DFT results

Compound	Space group	Functional	Voigt–Reuss–Hill shear modulus [GPa]	Isotropic Young's modulus in the Voigt–Reuss–Hill (VRH) scheme [GPa]	C11 [GPa]	C12 [GPa]	C13 [GPa]	C33 [GPa]
Y2Cu2Te	P-6m2	MACE-MPA-0 (machine-learned potential)	24.79	65.70	96.80	49.55	45.04	91.80